{"formula": "α-cristobalite SiO2(101) with 4.9 Si-CH3 per nm²", "case": "etch step (*O)3Si(CH3) + HF(g) → (*O)3SiF + CH4(g) (HF replacing CH3), 1.63 nm² cell", "xc": "r2SCAN+rVV10", "QTAIM charge of the reacting Si atom in the transition state [e]": 3.31, "QTAIM charge of the reacting C atom in the transition state [e]": -0.67, "QTAIM charge of the reacting F atom in the transition state [e]": -0.79, "QTAIM charge of the reacting H atom in the transition state [e]": 0.47}